First-principles data

compound  space group  theory  electric field gradient V_zz at Au [×10²¹ V/m²]  quadrupole asymmetry parameter for gold  magnitude of the Au quadrupole coupling constant [MHz]  maximum gold nuclear quadrupole resonance (NQR) frequency [MHz]
Pt4AuZn5 intermetallic  P4/mmm  r2SCAN meta-GGA  10.9  0.00  144  72.0